DFT results

LAK + Boltzmann transport with a constant mean free path predicts that LaOsSi3 in I4mm (r2SCAN structure) (remark: not checked against measurements) has a transverse orbital magnetoresistance Δρ/ρ (averaged over three axes, with field times mean free path at 100 T nm) of 0.61 %, a transverse orbital magnetoresistance Δρ/ρ (averaged over three axes, with field times mean free path at 1000 T nm) of 24 %, a longitudinal orbital magnetoresistance Δρ/ρ (averaged over three axes, with field times mean free path at 100 T nm) of 0.20 % and a longitudinal orbital magnetoresistance Δρ/ρ (averaged over three axes, with field times mean free path at 1000 T nm) of 6.5 %.
r2SCAN + Boltzmann transport with a constant mean free path gives Pd15P2 in R-3 (r2SCAN structure) (remark: not checked against measurements) a transverse orbital magnetoresistance Δρ/ρ (averaged over three axes, with field times mean free path at 100 T nm) of 4.2 %, a transverse orbital magnetoresistance Δρ/ρ (averaged over three axes, with field times mean free path at 1000 T nm) of 86 %, a longitudinal orbital magnetoresistance Δρ/ρ (averaged over three axes, with field times mean free path at 100 T nm) of 2.4 % and a longitudinal orbital magnetoresistance Δρ/ρ (averaged over three axes, with field times mean free path at 1000 T nm) of 36 %.
r2SCAN + SOC + Boltzmann transport with a constant mean free path gives Sn4P3 in R-3m (r2SCAN structure) (remark: not checked against measurements) a transverse orbital magnetoresistance Δρ/ρ (averaged over three axes, with field times mean free path at 100 T nm) of 4.5 %, a transverse orbital magnetoresistance Δρ/ρ (averaged over three axes, with field times mean free path at 1000 T nm) of 87 %, a longitudinal orbital magnetoresistance Δρ/ρ (averaged over three axes, with field times mean free path at 100 T nm) of 2.2 % and a longitudinal orbital magnetoresistance Δρ/ρ (averaged over three axes, with field times mean free path at 1000 T nm) of 42 %.
PBEsol + Boltzmann transport with a constant mean free path gives RhP3 in Im-3 (r2SCAN structure) (remark: not checked against measurements; its Fermi surface is small, so slight doping could change this greatly) a transverse orbital magnetoresistance Δρ/ρ (averaged over three axes, with field times mean free path at 100 T nm) of 2.7 %, a transverse orbital magnetoresistance Δρ/ρ (averaged over three axes, with field times mean free path at 1000 T nm) of 110 %, a longitudinal orbital magnetoresistance Δρ/ρ (averaged over three axes, with field times mean free path at 100 T nm) of 1.0 % and a longitudinal orbital magnetoresistance Δρ/ρ (averaged over three axes, with field times mean free path at 1000 T nm) of 9.8 %.
r2SCAN + Boltzmann transport with a constant mean free path predicts that Ca3Tl5 in Cmcm (r2SCAN structure, axes b < a < c) (remark: not checked against measurements) has a transverse orbital magnetoresistance Δρ/ρ (averaged over three axes, with field times mean free path at 100 T nm) of 4.3 %, a transverse orbital magnetoresistance Δρ/ρ (averaged over three axes, with field times mean free path at 1000 T nm) of 76 %, a longitudinal orbital magnetoresistance Δρ/ρ (averaged over three axes, with field times mean free path at 100 T nm) of 2.1 % and a longitudinal orbital magnetoresistance Δρ/ρ (averaged over three axes, with field times mean free path at 1000 T nm) of 27 %.
HSE06 + Boltzmann transport with a constant mean free path gives PtLi2 in P6/mmm (r2SCAN structure) (remark: not checked against measurements; the lattice has imaginary phonons at 295 K in one or more functionals) a transverse orbital magnetoresistance Δρ/ρ (averaged over three axes, with field times mean free path at 100 T nm) of 0.34 %, a transverse orbital magnetoresistance Δρ/ρ (averaged over three axes, with field times mean free path at 1000 T nm) of 17 %, a longitudinal orbital magnetoresistance Δρ/ρ (averaged over three axes, with field times mean free path at 100 T nm) of 0.14 % and a longitudinal orbital magnetoresistance Δρ/ρ (averaged over three axes, with field times mean free path at 1000 T nm) of 7.2 %.
LAK + Boltzmann transport with a constant mean free path gives Rh2LaSi2 in I4/mmm (r2SCAN structure) (remark: not checked against measurements) a transverse orbital magnetoresistance Δρ/ρ (averaged over three axes, with field times mean free path at 100 T nm) of 0.81 %, a transverse orbital magnetoresistance Δρ/ρ (averaged over three axes, with field times mean free path at 1000 T nm) of 25 %, a longitudinal orbital magnetoresistance Δρ/ρ (averaged over three axes, with field times mean free path at 100 T nm) of 0.30 % and a longitudinal orbital magnetoresistance Δρ/ρ (averaged over three axes, with field times mean free path at 1000 T nm) of 11 %.
LAK + Boltzmann transport with a constant mean free path predicts that Zr5GeSb3 in P63/mcm (r2SCAN structure) (remark: not checked against measurements) has a transverse orbital magnetoresistance Δρ/ρ (averaged over three axes, with field times mean free path at 100 T nm) of 5.0 %, a transverse orbital magnetoresistance Δρ/ρ (averaged over three axes, with field times mean free path at 1000 T nm) of 92 %, a longitudinal orbital magnetoresistance Δρ/ρ (averaged over three axes, with field times mean free path at 100 T nm) of 2.7 % and a longitudinal orbital magnetoresistance Δρ/ρ (averaged over three axes, with field times mean free path at 1000 T nm) of 37 %.
HSE06 + Boltzmann transport with a constant mean free path gives B33 ZrNi in Cmcm (r2SCAN structure, axes a < c < b) (remark: not checked against measurements; the lattice has imaginary phonons at 295 K in one or more functionals) a transverse orbital magnetoresistance Δρ/ρ (averaged over three axes, with field times mean free path at 100 T nm) of 0.90 %, a transverse orbital magnetoresistance Δρ/ρ (averaged over three axes, with field times mean free path at 1000 T nm) of 28 %, a longitudinal orbital magnetoresistance Δρ/ρ (averaged over three axes, with field times mean free path at 100 T nm) of 0.45 % and a longitudinal orbital magnetoresistance Δρ/ρ (averaged over three axes, with field times mean free path at 1000 T nm) of 12 %.
r2SCAN + Boltzmann transport with a constant mean free path predicts that C15 Cr2Ti (r2SCAN structure) (remark: not checked against measurements) has a transverse orbital magnetoresistance Δρ/ρ (averaged over three axes, with field times mean free path at 100 T nm) of 0.60 %, a transverse orbital magnetoresistance Δρ/ρ (averaged over three axes, with field times mean free path at 1000 T nm) of 23 %, a longitudinal orbital magnetoresistance Δρ/ρ (averaged over three axes, with field times mean free path at 100 T nm) of 0.091 % and a longitudinal orbital magnetoresistance Δρ/ρ (averaged over three axes, with field times mean free path at 1000 T nm) of 3.6 %.
LAK + Boltzmann transport with a constant mean free path gives CsCl-type LuPd in Pm-3m (r2SCAN structure) (remark: not checked against measurements) a transverse orbital magnetoresistance Δρ/ρ (averaged over three axes, with field times mean free path at 100 T nm) of 0.51 %, a transverse orbital magnetoresistance Δρ/ρ (averaged over three axes, with field times mean free path at 1000 T nm) of 15 %, a longitudinal orbital magnetoresistance Δρ/ρ (averaged over three axes, with field times mean free path at 100 T nm) of 0.39 % and a longitudinal orbital magnetoresistance Δρ/ρ (averaged over three axes, with field times mean free path at 1000 T nm) of 9.3 %.
HSE06 + Boltzmann transport with a constant mean free path gives Ru2Zr in P63/mmc (r2SCAN structure) (remark: not checked against measurements) a transverse orbital magnetoresistance Δρ/ρ (averaged over three axes, with field times mean free path at 100 T nm) of 2.6 %, a transverse orbital magnetoresistance Δρ/ρ (averaged over three axes, with field times mean free path at 1000 T nm) of 64 %, a longitudinal orbital magnetoresistance Δρ/ρ (averaged over three axes, with field times mean free path at 100 T nm) of 1.1 % and a longitudinal orbital magnetoresistance Δρ/ρ (averaged over three axes, with field times mean free path at 1000 T nm) of 21 %.
r2SCAN + SOC + Boltzmann transport with a constant mean free path gives AuTl2 in I4/mcm (r2SCAN structure) (remark: not checked against measurements) a transverse orbital magnetoresistance Δρ/ρ (averaged over three axes, with field times mean free path at 100 T nm) of 2.5 %, a transverse orbital magnetoresistance Δρ/ρ (averaged over three axes, with field times mean free path at 1000 T nm) of 73 %, a longitudinal orbital magnetoresistance Δρ/ρ (averaged over three axes, with field times mean free path at 100 T nm) of 1.1 % and a longitudinal orbital magnetoresistance Δρ/ρ (averaged over three axes, with field times mean free path at 1000 T nm) of 22 %.
LAK + Boltzmann transport with a constant mean free path gives NbPSe in Immm (r2SCAN structure, axes a < b < c) (remark: not checked against measurements) a transverse orbital magnetoresistance Δρ/ρ (averaged over three axes, with field times mean free path at 100 T nm) of 1.7 %, a transverse orbital magnetoresistance Δρ/ρ (averaged over three axes, with field times mean free path at 1000 T nm) of 53 %, a longitudinal orbital magnetoresistance Δρ/ρ (averaged over three axes, with field times mean free path at 100 T nm) of 0.28 % and a longitudinal orbital magnetoresistance Δρ/ρ (averaged over three axes, with field times mean free path at 1000 T nm) of 6.8 %.
PBEsol + Boltzmann transport with a constant mean free path gives PtSbSe in P213 (r2SCAN structure) (remark: not checked against measurements) a transverse orbital magnetoresistance Δρ/ρ (averaged over three axes, with field times mean free path at 100 T nm) of 1.5 %, a transverse orbital magnetoresistance Δρ/ρ (averaged over three axes, with field times mean free path at 1000 T nm) of 44 %, a longitudinal orbital magnetoresistance Δρ/ρ (averaged over three axes, with field times mean free path at 100 T nm) of 0.60 % and a longitudinal orbital magnetoresistance Δρ/ρ (averaged over three axes, with field times mean free path at 1000 T nm) of 19 %.
PBEsol + Boltzmann transport with a constant mean free path predicts that L21 Zn2AuAg (r2SCAN structure) (remark: not checked against measurements) has a transverse orbital magnetoresistance Δρ/ρ (averaged over three axes, with field times mean free path at 100 T nm) of 0.57 %, a transverse orbital magnetoresistance Δρ/ρ (averaged over three axes, with field times mean free path at 1000 T nm) of 20 %, a longitudinal orbital magnetoresistance Δρ/ρ (averaged over three axes, with field times mean free path at 100 T nm) of 0.25 % and a longitudinal orbital magnetoresistance Δρ/ρ (averaged over three axes, with field times mean free path at 1000 T nm) of 9.8 %.
r2SCAN + Boltzmann transport with a constant mean free path gives Nb4KO6 in P4/mmm (r2SCAN structure) (remark: not checked against measurements) a transverse orbital magnetoresistance Δρ/ρ (averaged over three axes, with field times mean free path at 100 T nm) of 0.54 %, a transverse orbital magnetoresistance Δρ/ρ (averaged over three axes, with field times mean free path at 1000 T nm) of 22 %, a longitudinal orbital magnetoresistance Δρ/ρ (averaged over three axes, with field times mean free path at 100 T nm) of 0.13 % and a longitudinal orbital magnetoresistance Δρ/ρ (averaged over three axes, with field times mean free path at 1000 T nm) of 4.4 %.
r2SCAN + Boltzmann transport with a constant mean free path gives Cu2CaSi2 in I4/mmm (r2SCAN structure) (remark: not checked against measurements) a transverse orbital magnetoresistance Δρ/ρ (averaged over three axes, with field times mean free path at 100 T nm) of 0.49 %, a transverse orbital magnetoresistance Δρ/ρ (averaged over three axes, with field times mean free path at 1000 T nm) of 19 %, a longitudinal orbital magnetoresistance Δρ/ρ (averaged over three axes, with field times mean free path at 100 T nm) of 0.20 % and a longitudinal orbital magnetoresistance Δρ/ρ (averaged over three axes, with field times mean free path at 1000 T nm) of 9.1 %.
r2SCAN + Boltzmann transport with a constant mean free path predicts that Ca3Al2Si2 in Immm (r2SCAN structure, axes a < b < c) (remark: not checked against measurements) has a transverse orbital magnetoresistance Δρ/ρ (averaged over three axes, with field times mean free path at 100 T nm) of 0.71 %, a transverse orbital magnetoresistance Δρ/ρ (averaged over three axes, with field times mean free path at 1000 T nm) of 29 %, a longitudinal orbital magnetoresistance Δρ/ρ (averaged over three axes, with field times mean free path at 100 T nm) of 0.45 % and a longitudinal orbital magnetoresistance Δρ/ρ (averaged over three axes, with field times mean free path at 1000 T nm) of 13 %.
PBEsol + Boltzmann transport with a constant mean free path gives CdPt2Sr2 in Immm (r2SCAN structure, axes a < b < c) (remark: not checked against measurements) a transverse orbital magnetoresistance Δρ/ρ (averaged over three axes, with field times mean free path at 100 T nm) of 0.93 %, a transverse orbital magnetoresistance Δρ/ρ (averaged over three axes, with field times mean free path at 1000 T nm) of 30 %, a longitudinal orbital magnetoresistance Δρ/ρ (averaged over three axes, with field times mean free path at 100 T nm) of 0.46 % and a longitudinal orbital magnetoresistance Δρ/ρ (averaged over three axes, with field times mean free path at 1000 T nm) of 13 %.
PBEsol + Boltzmann transport with a constant mean free path predicts that SnPd2Li in Fm-3m (r2SCAN structure) (remark: not checked against measurements; the lattice has imaginary phonons at 295 K in one or more functionals) has a transverse orbital magnetoresistance Δρ/ρ (averaged over three axes, with field times mean free path at 100 T nm) of 0.77 %, a transverse orbital magnetoresistance Δρ/ρ (averaged over three axes, with field times mean free path at 1000 T nm) of 21 %, a longitudinal orbital magnetoresistance Δρ/ρ (averaged over three axes, with field times mean free path at 100 T nm) of 0.13 % and a longitudinal orbital magnetoresistance Δρ/ρ (averaged over three axes, with field times mean free path at 1000 T nm) of 4.3 %.
r2SCAN + SOC + Boltzmann transport with a constant mean free path predicts that Laves phase CsBi2 in Fd-3m (r2SCAN structure) (remark: not checked against measurements; without dispersion, so weakly bound layers or chains may lie too far apart) has a transverse orbital magnetoresistance Δρ/ρ (averaged over three axes, with field times mean free path at 100 T nm) of 1.4 %, a transverse orbital magnetoresistance Δρ/ρ (averaged over three axes, with field times mean free path at 1000 T nm) of 49 %, a longitudinal orbital magnetoresistance Δρ/ρ (averaged over three axes, with field times mean free path at 100 T nm) of 1.5 % and a longitudinal orbital magnetoresistance Δρ/ρ (averaged over three axes, with field times mean free path at 1000 T nm) of 45 %.
r2SCAN + SOC + Boltzmann transport with a constant mean free path predicts that Ga5NiLu3 in P-62m (r2SCAN structure) (remark: not checked against measurements) has a transverse orbital magnetoresistance Δρ/ρ (averaged over three axes, with field times mean free path at 100 T nm) of 2.3 %, a transverse orbital magnetoresistance Δρ/ρ (averaged over three axes, with field times mean free path at 1000 T nm) of 68 %, a longitudinal orbital magnetoresistance Δρ/ρ (averaged over three axes, with field times mean free path at 100 T nm) of 0.86 % and a longitudinal orbital magnetoresistance Δρ/ρ (averaged over three axes, with field times mean free path at 1000 T nm) of 17 %.
LAK + Boltzmann transport with a constant mean free path predicts that AlPd2 in Pnma (r2SCAN structure, axes b < a < c) (remark: not checked against measurements) has a transverse orbital magnetoresistance Δρ/ρ (averaged over three axes, with field times mean free path at 100 T nm) of 1.8 %, a transverse orbital magnetoresistance Δρ/ρ (averaged over three axes, with field times mean free path at 1000 T nm) of 42 %, a longitudinal orbital magnetoresistance Δρ/ρ (averaged over three axes, with field times mean free path at 100 T nm) of 1.2 % and a longitudinal orbital magnetoresistance Δρ/ρ (averaged over three axes, with field times mean free path at 1000 T nm) of 25 %.
PBEsol + Boltzmann transport with a constant mean free path predicts that MoAl5 in R-3c (r2SCAN structure) (remark: not checked against measurements) has a transverse orbital magnetoresistance Δρ/ρ (averaged over three axes, with field times mean free path at 100 T nm) of 1.8 %, a transverse orbital magnetoresistance Δρ/ρ (averaged over three axes, with field times mean free path at 1000 T nm) of 32 %, a longitudinal orbital magnetoresistance Δρ/ρ (averaged over three axes, with field times mean free path at 100 T nm) of 0.87 % and a longitudinal orbital magnetoresistance Δρ/ρ (averaged over three axes, with field times mean free path at 1000 T nm) of 18 %.
LAK + Boltzmann transport with a constant mean free path gives Ni2ScSi2 in I4/mmm (r2SCAN structure) (remark: not checked against measurements) a transverse orbital magnetoresistance Δρ/ρ (averaged over three axes, with field times mean free path at 100 T nm) of 0.79 %, a transverse orbital magnetoresistance Δρ/ρ (averaged over three axes, with field times mean free path at 1000 T nm) of 26 %, a longitudinal orbital magnetoresistance Δρ/ρ (averaged over three axes, with field times mean free path at 100 T nm) of 0.43 % and a longitudinal orbital magnetoresistance Δρ/ρ (averaged over three axes, with field times mean free path at 1000 T nm) of 13 %.
r2SCAN + Boltzmann transport with a constant mean free path predicts that RbAgF3 in I4/mcm (r2SCAN structure) (remark: not checked against measurements) has a transverse orbital magnetoresistance Δρ/ρ (averaged over three axes, with field times mean free path at 100 T nm) of 1.3 %, a transverse orbital magnetoresistance Δρ/ρ (averaged over three axes, with field times mean free path at 1000 T nm) of 40 %, a longitudinal orbital magnetoresistance Δρ/ρ (averaged over three axes, with field times mean free path at 100 T nm) of 0.64 % and a longitudinal orbital magnetoresistance Δρ/ρ (averaged over three axes, with field times mean free path at 1000 T nm) of 13 %.
LAK + Boltzmann transport with a constant mean free path predicts that Mo3CoB3 in Cmcm (r2SCAN structure, axes a < b < c) (remark: not checked against measurements) has a transverse orbital magnetoresistance Δρ/ρ (averaged over three axes, with field times mean free path at 100 T nm) of 3.9 %, a transverse orbital magnetoresistance Δρ/ρ (averaged over three axes, with field times mean free path at 1000 T nm) of 81 %, a longitudinal orbital magnetoresistance Δρ/ρ (averaged over three axes, with field times mean free path at 100 T nm) of 2.0 % and a longitudinal orbital magnetoresistance Δρ/ρ (averaged over three axes, with field times mean free path at 1000 T nm) of 28 %.
r2SCAN + Boltzmann transport with a constant mean free path predicts that NiCaGe in P4/nmm (r2SCAN structure) (remark: not checked against measurements) has a transverse orbital magnetoresistance Δρ/ρ (averaged over three axes, with field times mean free path at 100 T nm) of 1.2 %, a transverse orbital magnetoresistance Δρ/ρ (averaged over three axes, with field times mean free path at 1000 T nm) of 34 %, a longitudinal orbital magnetoresistance Δρ/ρ (averaged over three axes, with field times mean free path at 100 T nm) of 0.60 % and a longitudinal orbital magnetoresistance Δρ/ρ (averaged over three axes, with field times mean free path at 1000 T nm) of 14 %.
HSE06 + Boltzmann transport with a constant mean free path predicts that Re3P4 in C2/m (r2SCAN structure, axes b < c < a) (remark: not checked against measurements) has a transverse orbital magnetoresistance Δρ/ρ (averaged over three axes, with field times mean free path at 100 T nm) of 0.66 %, a transverse orbital magnetoresistance Δρ/ρ (averaged over three axes, with field times mean free path at 1000 T nm) of 24 %, a longitudinal orbital magnetoresistance Δρ/ρ (averaged over three axes, with field times mean free path at 100 T nm) of 0.46 % and a longitudinal orbital magnetoresistance Δρ/ρ (averaged over three axes, with field times mean free path at 1000 T nm) of 18 %.
HSE06 + Boltzmann transport with a constant mean free path gives TlPd5Se in P4/mmm (r2SCAN structure) (remark: not checked against measurements) a transverse orbital magnetoresistance Δρ/ρ (averaged over three axes, with field times mean free path at 100 T nm) of 1.4 %, a transverse orbital magnetoresistance Δρ/ρ (averaged over three axes, with field times mean free path at 1000 T nm) of 40 %, a longitudinal orbital magnetoresistance Δρ/ρ (averaged over three axes, with field times mean free path at 100 T nm) of 0.61 % and a longitudinal orbital magnetoresistance Δρ/ρ (averaged over three axes, with field times mean free path at 1000 T nm) of 15 %.
r2SCAN + SOC + Boltzmann transport with a constant mean free path predicts that Al2Zn2La in I4/mmm (r2SCAN structure) (remark: not checked against measurements) has a transverse orbital magnetoresistance Δρ/ρ (averaged over three axes, with field times mean free path at 100 T nm) of 1.6 %, a transverse orbital magnetoresistance Δρ/ρ (averaged over three axes, with field times mean free path at 1000 T nm) of 41 %, a longitudinal orbital magnetoresistance Δρ/ρ (averaged over three axes, with field times mean free path at 100 T nm) of 0.95 % and a longitudinal orbital magnetoresistance Δρ/ρ (averaged over three axes, with field times mean free path at 1000 T nm) of 26 %.